## (100) UCa3As4 surface [I4/mmm]
r2SCAN+rVV10 results
ionization potential: 4.34 eV

## P2Cl4 [P21/c]
rev-vdW-DF2 results
average volume per atom: 26.9 Å³ per atom

## In5CoCa [P4/mmm]
r2SCAN results
K0: 57 GPa

## Pb3Sr2O8 [C2/m]
HSE06 results
theoretical energy gap: 2.45 eV